Calculated properties

monoclinic B4C [Cm, #8], phosphorus in an interstitial position by DD-RSH-CAM → P–B nearest-neighbour bond length for charge +1 1.84 angstrom